{"compound": "As₃Hg₄Rb", "space_group": "P4/mmm, #123", "method": "PBEsol+D3(BJ)", "near-Fermi-level density of states (DOS, window half-width ≈ 0.4 eV) [states/eV per atom]": 0.379}
{"compound": "MoN₅W₄", "space_group": "Amm2, #38", "system": "S-on-N substitution (site 3 of 5), 20% S substitution", "method": "LDA", "near-Fermi-level density of states (DOS, window half-width ≈ 0.4 eV) [states/eV per atom]": 0.502}
{"compound": "Co2Ni3Al5", "space_group": "Cmmm", "system": "neutral Al-on-Ni antisite (site 1 of 2), 40-atom cell", "method": "LDA", "near-Fermi-level density of states (DOS, window half-width ≈ 0.4 eV) [states/eV per atom]": 0.461}
{"compound": "FeB4", "space_group": "Pnnm", "method": "SCAN", "near-Fermi-level density of states (DOS, window half-width ≈ 0.4 eV) [states/eV per atom]": 0.332}
{"compound": "6R-S₂Ta", "space_group": "R3m, #160", "system": "neutral vacancy on the S sublattice (site 1 of 4), supercell of 24 atoms", "method": "rVV10", "near-Fermi-level density of states (DOS, window half-width ≈ 0.4 eV) [states/eV per atom]": 0.574}
{"compound": "ThWB4", "space_group": "Cmmm", "system": "Fe substituting for W, 1 in 4", "method": "r2SCAN+rVV10", "near-Fermi-level density of states (DOS, window half-width ≈ 0.4 eV) [states/eV per atom]": 0.240, "electron spin polarization in an energy window around EF [%]": -1.89, "net spin magnetization integrated over the cell [μ_B]": 3.673, "max. atomic spin moment ms [μ_B]": 2.742}
{"compound": "Hf₃Si₈TaTi₄", "space_group": "Pm, #6", "system": "Al-on-Si substitution (site 8 of 8), 12.5% Al substitution", "method": "PW91", "near-Fermi-level density of states (DOS, window half-width ≈ 0.4 eV) [states/eV per atom]": 0.392}
{"compound": "C₃Hf₂W₂", "space_group": "R-3m, #166", "system": "N-on-C substitution (next to 3 Hf and 3 W), 1 out of 12", "method": "r2SCAN+SOC", "near-Fermi-level density of states (DOS, window half-width ≈ 0.4 eV) [states/eV per atom]": 0.418}